When the gas-phase reaction SnMe3(NHtBu) → SnMe3(NH2) + Me2C=CH2 is calculated with transition-state theory on PBE0-D3(BJ) (remark: not checked against measurements), the log10(k∞/s⁻¹) at 200 °C is -15.4, the log10(k∞/s⁻¹) at 300 °C is -10.4 and the log10(k∞/s⁻¹) at 400 °C is -6.8.
We ran r2SCAN meta-GGA on slip by 1/2[1-10] on (111) in cubic gallium antimonide GaSb in F-43m (slip between the widely spaced atomic planes (shuffle)) (remark: not checked against measurements) and found that its unstable stacking-fault energy, also relaxed sideways is 981 mJ/m² and its normalised shear displacement at the peak of the γ-line, relaxed laterally and along the normal is 0.5.
When the O_i defect in monoclinic indium gallium zinc oxide InGaZnO4 in P2/m (C1-symmetry configuration with q = -2, row-wise Ga–Zn order) is calculated with r2SCAN meta-GGA (remark: the defect has a further local mode, which wasn't calculated; may depend on the cell's size and k-points), the O–Ga bond length at the defect is 1.869 Å and the net spin magnetic moment is 0 μB.
We ran transition-state theory on r2SCAN+rVV10 on the reaction [C6H6N]* + Ru(dmbd)(CO)3 → [C6H6N]Ru(dmbd)(CO)2* + CO (Ru(dmbd)(CO)3 = tricarbonyl(2,3-dimethylbutadiene)ruthenium) at a full inhibitor layer of aniline (bound by aniline → C6H6N* + ½ H2; 4.5 per nm²), less one molecule per cell, on pristine TiN(100) (1.78 nm² supercell, gas pressure 10 Pa) (remark: not checked against measurements; an unconfirmed saddle; with estimated vibrations) and found that its Arrhenius E_a of the reaction from the adsorbed state at 250 °C is 2.35 eV, its log₁₀ of the Arrhenius prefactor for the surface reaction starting from the adsorbed state, in s⁻¹, at 250 °C is 13.1, its log10 of the rate constant from the adsorbed state in s⁻¹ at 250 °C is -9.6, its log10 of the reverse rate constant in s⁻¹ at 250 °C is 2.9 and its log10 γ (γ = reaction probability per collision) at 250 °C is -24.0.
We ran rev-vdW-DF2 on CCHCHCHCHC adsorbed on the Mo(110) surface and found that its minimum adsorbate–surface C–Mo distance is 2.06 Å, its minimum adsorbate–surface H–Mo distance is 2.06 Å, its largest C-C bond length inside the adsorbate is 1.46 Å and its r(C–H) within the adsorbate is 1.15 Å.
When one CO molecule in amorphous SiO2 (densified) (site of lowest insertion energy in one supercell, nearest atom of the unperturbed glass 2.99 Å from its center, tightest contact O–O 2.91 Å, thermal motion neglected) is calculated with r2SCAN+rVV10 (remark: the glass is a bond-switching model), the q_Bader(molecule) is -0.01 e, the bond length of the molecule is 1.134 Å, the largest shift in position of a host atom is 0.09 Å and the strain energy stored in the glass is 0.02 eV.
We ran DFT (PBEsol) on perovskite-type CdHfO3 (R3c, relaxed at zero stress, pseudocubic axes a ≤ b ≤ c, monodomain, mechanically clamped response at 0 K) (remark: not checked against measurements) and found that its a-axis static dielectric constant is 25.6, its ε_b(0) is 25.6 and its static ε_r along c is 25.6.
We ran r2SCAN+rVV10 on the reaction Sc-O + H2O → Sc-OH + H-O of one molecule with one Sc-O bond in amorphous phase of Sc2O3 (for the bond that gave the lowest TS in the search) (remark: barely checked against measurements; a learned potential made the glass; probably about 0.2 eV too low, to judge by coupled cluster on molecules; the search is unsure in glasses with a metal; the molecule may have easier ways to react; the attacked bond doesn't fully break) and found that its activation energy E_a from the lowest-energy pre-reaction state at the bond is 0.59 eV.